First-principles data

With r²SCAN+SOC, we obtain for ordered Nb0.5Ta1.5Si (Fmm2) a V/N of 16.1 Å³/atom.

Calculations on WSTe (P-3m1) (+2.4% biaxial strain in the (0001) plane) with rev-vdW-DF2 yield a V/N of 22.4 Å³/atom.

Calculations on Gd3CuO6 (P-1) with DFT (PBEsol) yield a V/N of 13.1 Å³/atom.

Calculations on Zr6In2N (Fm-3m) with r2SCAN meta-GGA yield a V/N of 20.3 Å³/atom.